Simulation summary

- Rb2AuCuTe2 (space group #187): MACE-MPA-0 (machine-learned potential) wavenumber of the lowest-lying optical phonon at the Brillouin zone centre (negative if imaginary) 30.34 1/cm
- Ba2BiInS5 (space group #36): HSE06 wavenumber of the lowest-lying optical phonon at the Brillouin zone centre (negative if imaginary) 28.95 1/cm